{"compound": "Ba₃SiO₅", "space_group": "I4/mcm", "system": "negative charge carriers (e⁻)", "method": "HSE06+SOC", "Seebeck coefficient at 900 K (doping 1e+18 per cm³) [μV/K]": -760, "Seebeck coefficient at 900 K (doping 1e+19 per cm³) [μV/K]": -561, "Seebeck coefficient at 900 K (doping 1e+20 per cm³) [μV/K]": -363, "Seebeck coefficient at 900 K (doping 1e+21 per cm³) [μV/K]": -162}
{"compound": "ZrSnF₆", "space_group": "P2/c", "system": "positive charge carriers (holes)", "method": "r2SCAN+SOC", "Seebeck coefficient at 900 K (doping 1e+18 per cm³) [μV/K]": 752, "Seebeck coefficient at 900 K (doping 1e+19 per cm³) [μV/K]": 553, "Seebeck coefficient at 900 K (doping 1e+20 per cm³) [μV/K]": 357, "Seebeck coefficient at 900 K (doping 1e+21 per cm³) [μV/K]": 175}